Task: estimate the BEEF-vdW result for Al6NP4As (space group No. 156).
Answer: stiffness matrix element C13 44.83 GPa, stiffness matrix element C33 186.3 GPa, stiffness matrix element C44 39.52 GPa, Poisson's ratio ν_H in the Hill approximation 0.337, Vickers hardness H_V from an empirical formula 4.742 GPa and polycrystalline longitudinal sound velocity 6.929 km/s